YInO3 in P63cm, (11-20) surface by band alignment (HSE06, as a correction to r2SCAN+rVV10) -> lowest carrier injection barrier from CdTe calculated with the HSE06 hybrid functional 0.90 eV, hole barrier height Φh from CdTe (HSE06, most stable facet) 0.90 eV, conduction-band discontinuity with respect to CdTe (HSE06 hybrid functional, lowest-energy surface) 1.12 eV
LiAlMo2O8 in P-1, (10-1) surface by band alignment (HSE06, as a correction to r2SCAN+rVV10) (remark: about 0.6 eV less on a face of like energy) -> lowest carrier injection barrier from CdTe calculated with the HSE06 hybrid functional 0.01 eV, conduction-band discontinuity with respect to CdTe (HSE06 hybrid functional, lowest-energy surface) 0.01 eV
ordered ZnSiAs₀.₅P₁.₅ in C2, (1 1 1̄) slab by band alignment (HSE06, as a correction to r2SCAN+rVV10) (remark: about 0.5 eV less on a face of like energy) -> lowest carrier injection barrier from CdTe calculated with the HSE06 hybrid functional 0.01 eV, hole barrier height Φh from CdTe (HSE06, most stable facet) 0.01 eV
AsCdGeP in I2₁2₁2₁, (1 1 0) slab by band alignment (HSE06, as a correction to r2SCAN+rVV10) -> lowest carrier injection barrier from CdTe calculated with the HSE06 hybrid functional -0.41 eV, hole barrier height Φh from CdTe (HSE06, most stable facet) -0.41 eV, conduction-band discontinuity with respect to CdTe (HSE06 hybrid functional, lowest-energy surface) -0.04 eV
Gd2Zr2O7 in Fd-3m, (100) surface by band alignment (HSE06, as a correction to r2SCAN+rVV10) (remark: a learned potential puts a cut that couldn't be used 0.79 J/m² lower) -> lowest carrier injection barrier from CdTe calculated with the HSE06 hybrid functional -2.43 eV, hole barrier height Φh from CdTe (HSE06, most stable facet) -2.43 eV, conduction-band discontinuity with respect to CdTe (HSE06 hybrid functional, lowest-energy surface) 5.42 eV
titanium trisulphide in P2₁/m, (0 0 1) slab by band alignment (HSE06, as a correction to r2SCAN+rVV10) -> lowest carrier injection barrier from CdTe calculated with the HSE06 hybrid functional -0.61 eV, hole barrier height Φh from CdTe (HSE06, most stable facet) 0.13 eV, conduction-band discontinuity with respect to CdTe (HSE06 hybrid functional, lowest-energy surface) -0.61 eV